* surface step CH2C(O)CHC(C)O* + O* → CHC(O)CHC(C)O* + OH* on the (111) face of molybdenum: harmonic transition-state theory on RPBE//rev-vdW-DF2 common logarithm of the rate constant of the forward reaction in s⁻¹ per site, at 200 °C and unit coverages -1.1, common logarithm of the rate constant of the forward reaction in s⁻¹ per site, at 300 °C and unit coverages 1.4, common logarithm of the rate constant of the forward reaction in s⁻¹ per site, at 400 °C and unit coverages 3.2, base-10 logarithm of the per-site reverse rate constant in s⁻¹ at 300 °C and unit coverages 5.7
* SiF2* → SiF* + F* on the Si-terminated Mo5Si3(110) surface: harmonic transition-state theory on r2SCAN+rVV10//rev-vdW-DF2 (remark: the same calculation in rev-vdW-DF2 missed its lab check on barriers) base-10 logarithm of the forward reaction rate constant in s⁻¹ at 200 °C 1.4, base-10 logarithm of the forward reaction rate constant in s⁻¹ at 300 °C 3.2, base-10 logarithm of the forward reaction rate constant in s⁻¹ at 400 °C 4.6, base-10 logarithm of the per-site reverse rate constant in s⁻¹ at 300 °C and unit coverages 7.7, log10 of the reaction probability per gas-surface collision at 300 °C 0.0
* reaction Ru(Me-amd)2(CO)2* → Ru(Me-amd)(CO)2* + Me-amd* on Ru(10-15), Me-amd: N,N'-dimethylacetamidinate: harmonic transition-state theory on rev-vdW-DF2 (remark: this method missed its lab check on barriers) base-10 logarithm of the forward reaction rate constant in s⁻¹ at 200 °C 11.5, base-10 logarithm of the forward reaction rate constant in s⁻¹ at 300 °C 11.8, base-10 logarithm of the forward reaction rate constant in s⁻¹ at 400 °C 12.0, base-10 logarithm of the per-site reverse rate constant in s⁻¹ at 300 °C and unit coverages -4.9, log10 of the reaction probability per gas-surface collision at 300 °C 0.0
* surface reaction CH3C(CH)CH_ads → CH3CCH_ads + CH_ads over W(110): harmonic transition-state theory on RPBE//rev-vdW-DF2 base-10 logarithm of the forward reaction rate constant in s⁻¹ at 200 °C 10.9, base-10 logarithm of the forward reaction rate constant in s⁻¹ at 300 °C 11.3, base-10 logarithm of the forward reaction rate constant in s⁻¹ at 400 °C 11.5, base-10 logarithm of the per-site reverse rate constant in s⁻¹ at 300 °C and unit coverages -3.2
* the reaction CH3C* → CH2C* + H* on Si-terminated CoSi2(111): harmonic transition-state theory on r2SCAN+rVV10//rev-vdW-DF2 (remark: the same calculation in rev-vdW-DF2 missed its lab check on barriers) base-10 logarithm of the forward reaction rate constant in s⁻¹ at 200 °C 3.7, base-10 logarithm of the forward reaction rate constant in s⁻¹ at 300 °C 5.2, base-10 logarithm of the forward reaction rate constant in s⁻¹ at 400 °C 6.3, base-10 logarithm of the per-site reverse rate constant in s⁻¹ at 300 °C and unit coverages 4.4
* loss of one H atom from adsorbed CH3NCH2 to the surface, forming CH3NCH* and H*, on Al-terminated CuAl2(001) (θ phase): harmonic transition-state theory on optB88-vdW//rev-vdW-DF2 (remark: the same calculation in rev-vdW-DF2 missed its lab check on barriers) base-10 logarithm of the forward reaction rate constant in s⁻¹ at 200 °C 2.0, base-10 logarithm of the forward reaction rate constant in s⁻¹ at 300 °C 4.0, base-10 logarithm of the forward reaction rate constant in s⁻¹ at 400 °C 5.5, base-10 logarithm of the per-site reverse rate constant in s⁻¹ at 300 °C and unit coverages 7.8, log10 of the reaction probability per gas-surface collision at 300 °C 0.0
* the reaction Rh(acac)(CO)2* → Rh(acac)(CO)* + CO* on Rh(111) precovered with 10.2 Si per nm², 1.57 nm² cell, acac: acetylacetonate: harmonic transition-state theory on RPBE//rev-vdW-DF2 (remark: may be too fast, as any rise to the separated fragments isn't counted) base-10 logarithm of the forward reaction rate constant in s⁻¹ at 200 °C 4.6, base-10 logarithm of the forward reaction rate constant in s⁻¹ at 300 °C 6.1, base-10 logarithm of the forward reaction rate constant in s⁻¹ at 400 °C 7.2, log10 of the reaction probability per gas-surface collision at 300 °C 0.0
* fragmentation of adsorbed CH2CH into CH2 and CH adspecies on Si-terminated TaSi2(10-12): harmonic transition-state theory on r2SCAN+rVV10//rev-vdW-DF2 (remark: the same calculation in rev-vdW-DF2 missed its lab check on barriers) base-10 logarithm of the forward reaction rate constant in s⁻¹ at 200 °C 4.4, base-10 logarithm of the forward reaction rate constant in s⁻¹ at 300 °C 5.9, base-10 logarithm of the forward reaction rate constant in s⁻¹ at 400 °C 7.0